1. zinc blende aluminum phosphide [#216]: GW (G0W0@PBE) theoretical band gap 2.36 eV [experiment: band gap 2.4 eV (cubic, 298 K)]
2. beta-germanium nitride, +2.4% (0001) biaxial strain: WC theoretical band gap 1.28 eV
3. HfWO4 [#47]: PBE theoretical band gap 0.00 eV
4. Cs2Cu2TiSe4 [#132], 1 GPa: r2SCANh theoretical band gap 2.15 eV
5. barium titanate [#20], +2.4% (001) biaxial strain: HSEsol theoretical band gap 3.46 eV [experiment: BaTiO3 (P4mm): band gap 3.3 eV (n-type)]
6. AlN [F-43m]: GW (G0W0@LDA) theoretical band gap 4.87 eV [experiment: band gap 5.34 eV (zincblende)]
7. Bi2ScAlO6 [#123], 4 GPa: PBE0 theoretical band gap 2.56 eV
8. NiAs-type MoN [P63/mmc], -3% uniaxial strain along [0001]: LAK theoretical band gap 0.00 eV [experiment: unstrained MoN (phase not stated): band gap 0 eV (a metal, no gap)]
9. orthorhombic MgSiN2 [Pna21], -3% biaxial strain in the (100) plane: PBE theoretical band gap 4.37 eV [experiment: unstrained MgSiN2 (Pna21): band gap 5.6 eV (X-ray emission and absorption)]
10. magnesium telluride [#225], ε_[111] = -1%, uniaxial: HSE06@PBE theoretical band gap 1.02 eV [experiment: unstrained MgTe (phase not stated): band gap 3.49 eV]
11. Sc4InN5 [Immm], +2.4% uniaxial strain along [001]: PBE0 theoretical band gap 2.25 eV
12. InAlPSb [Pmm2], +0.75% uniaxial strain along [100]: PBE+D3 theoretical band gap 0.37 eV